Simulation summary

Q: What does GGA-PBEsol give for La₂B₄O₈BrCl (P1)?
A: The ΔE_mix vs. P-1 LaB₂O₄Cl and P-1 LaB₂O₄Br is 1.445 meV/atom.